Compound & Case & Method & Remark & Result \\
\hline
AlN & V_Al–Be_Al pair, spin-polarized, total moment 0 μB at charge state -2 and 1 μB at charge state -3 & r²SCAN & the spin is unsure; may be a broken-symmetry spin state; the pair isn't bound at some charges & mass-weighted displacement ΔQ between the charge states (-2/-3) 1.16 amu^½ Å; largest displacement of an atom between the charge states (-2/-3) 0.13 Å \\
O vacancy near the interface of amorphous HfO₂ on single-layer WSe₂ & 3.5 Å inside amorphous HfO₂ from interface 2, site coordinated by 4 Hf, Fermi level at the valence band maximum of single-layer WSe₂, relative to O₂ molecules & HISS & one site in one model; not checked against measurements & formation energy (charge 0) 6.33 eV \\
dried amorphous SiO2, with strained, exposed Si and 1.4 free OH per nm² & reaction RuO4 → RuO3* + O* (opening one of the surface's Si-O bonds), 1.45 nm² cell & r2SCAN+rVV10 & an unconfirmed saddle; one patch of a glass that a learned potential made; the slab has a lower form & Ru-O distance at the transition state (a bond that the reaction forms) 1.88 Å; O-Si distance at the transition state (a bond that the reaction forms) 1.61 Å; Ru-O distance at the transition state (a bond that the reaction breaks) 2.34 Å; O-Si distance at the transition state (a bond that the reaction breaks) 3.04 Å; lower bound on the transition state's imaginary frequency 60 cm-1 \\
β-ZrF₄(100) with one added ZrF₄ unit & reaction Zr* + 4 F* + 3 CH4(g) → ZrF(CH3)3(g) + 3 HF(g) at the added Zr atom (originally bonded to 6 F), 1.54 nm² slab cell & ωB97M-V//r2SCAN+rVV10 & r2SCAN+rVV10 missed its lab check on which materials etch & overall reaction energy per atom removed 9.33 eV \\
reaction Mo(OH)₄(g) + e⁻ → Mo(OH)₃(g) + OH⁺(g) + 2e⁻ & - & PBE0-D3(BJ)//ωB97X-D3(BJ) & not checked against measurements & thermochemical threshold energy at 0 K 16.47 eV \\
clean 2×1-reconstructed Si(001) surface & band of the antisymmetric deformation of SiH3 bonded to Si (2 modes per cell) at the reacting site after the step Si2H6(g) → Si2H5* + H* (at neighbouring atoms of two dimers in one row (bare Si and bare Ge)), 2.4 nm² per periodic cell & r2SCAN+rVV10 & the product may have lower forms & harmonic wavenumber (intensity-weighted mean) 932 cm-1; harmonic wavenumber with D in place of H 671 cm-1 \\
a 5-layer stack of GaS in AbbA BccB AbbA BccB AbbA stacking & sites lettered from the bottom, anions in capitals & r2SCAN+rVV10 & not checked against measurements & mean electrostatic potential at layer 2's atoms minus layer 1's (from the bottom) -4.3 mV; electron transfer upward from layer 1 to layer 2 0.49 ×10¹² cm⁻²; mean electrostatic potential at layer 3's atoms minus layer 2's (from the bottom) 11.6 mV; electron transfer upward from layer 2 to layer 3 -0.54 ×10¹² cm⁻²; mean electrostatic potential at layer 4's atoms minus layer 3's (from the bottom) -11.6 mV; electron transfer upward from layer 3 to layer 4 0.54 ×10¹² cm⁻² \\
amorphous-state AlF₃ & reaction Al* + 3 F* + 3 CH4(g) → Al vacancy + Al(CH3)3(g) + 3 HF(g) at a top Al atom (originally bonded to 5 F), 1.39 nm² slab cell & RPBE//r2SCAN+rVV10 & r2SCAN+rVV10 missed its lab check on which materials etch; one site of one small amorphous model & overall reaction energy per atom removed 8.03 eV \\